First-principles data

| crystal | symmetry | system | theory | remark | result |
|---|---|---|---|---|---|
| N_O in amorphous In-Ga-Zn-O (In:Ga:Zn = 10:1:1) | - | O site, original bond lengths 2.03 Å (Zn) and 2.13, 2.16, 2.37 Å (In) | DD-PBE0 | a learned potential made the glass; not checked against measurements, and a related check on crystals missed; a single hole may be bound too weakly; one site in one model | trap depth Ec − Et (0/-) 0.95 eV; trap level Et − Ev (0/-) 1.74 eV |
| a-Si3N4 surface bearing 4.3 NH2 groups and 4.3 NH groups per nm² | - | reaction N-[C4H8O]* + Hf(OtBu)4 → N-Hf(OtBu)3* + [C4H8O]OtBu* (Hf(OtBu)4 = tetrakis(tert-butoxo)hafnium) at a full inhibitor layer of butanal (bound by butanal → C4H8O*; 0.9 per nm²), slab cell with a surface area of 1.16 nm² | rev-vdW-DF2//r2SCAN+rVV10 | not checked against measurements; a higher saddle may lie on the way; an unconfirmed saddle; its edge-sharing tetrahedra may be unusually reactive; one patch of a glass that a learned potential made; the slab has a lower form | transition-state energy referenced to the reactants at infinite separation 1.43 eV |
| e + VH2 → H + VH+ + 2e (dissociative ionization, gas phase) | - | - | B2GP-PLYP-D3(BJ)//ωB97X-D3(BJ) | not checked against measurements | Eth (thermochemical, 0 K) 9.32 eV |
| phosphosilicate glass (P/Si molar ratio 0.125, simulated as Si32P4O74) | - | reaction P-O + HCl → P-Cl + H-O of one molecule with one P-O bond, in the product state for a representative 1.57 Å P–O bond, attacked P coordinated by 4 O, leaving O by 1 P and 1 Si at 122° to the bond | r2SCAN+rVV10 | the glass is a bond-switching model; other bonds change too | atoms-in-molecules (AIM) charge on the P undergoing attack 3.60 e; Bader charge of the leaving oxygen -1.42 e; net atomic charge of the molecule's Cl from Bader analysis -0.60 e; Bader charge on the transferred H atom 0.63 e |
| W | - | Co–vacancy pair moving on the W sublattice, path: the lowest for long-range travel | RPBE | the same calculation in PBEsol missed its lab check | volume of migration, defined as +∂Em/∂p -0.1 Å³; strain derivative of the migration barrier for biaxial strain in the (110) plane (tensile positive), minimum over orientations -53 meV/%; highest slope of migration energy vs. tensile biaxial strain in the (110) plane among hop orientations 51 meV/%; (∂Em/∂ε)_min over orientations, uniaxial stress along [100], tension positive -4 meV/%; maximum strain derivative of the migration barrier over orientations, uniaxial stress along [100] (tensile strain positive) 3 meV/% |
| gas-phase dissociation Al(C5Me5)Me2⁺ → Al(C5Me5)Me⁺ + CH3 | - | - | ωB97M-V//ωB97X-D3(BJ) | not checked against measurements | dissociation energy D_0 0.92 eV |
| (111) NiSi2 surface | Fm-3m, No. 225 | outer planes as cut: Ni/Si/Si/Ni at depths of 0.0/0.8/2.4/3.1 Å | r2SCAN+rVV10//rev-vdW-DF2 | not checked against measurements | surface energy γ (at mid-range chemical potentials) 2.3 J/m² |
| missing O atom with H added, near the boundary of amorphous HfO2 on amorphous In3GaZn2O8 | - | 0.8 Å from interface 1 on the amorphous HfO2 side | HSE06 | one site in one model; the passivant doesn't stay bonded at the defect; the defect moves or rebonds away from this site | integrated spin density in charge state +3 0.00 Bohr magnetons; length of the shortest bond formed by the H atom, with O, charge state +3 0.979 Å; intrinsic atomic orbital (IAO) partial charge of H in charge state +3 0.40 e |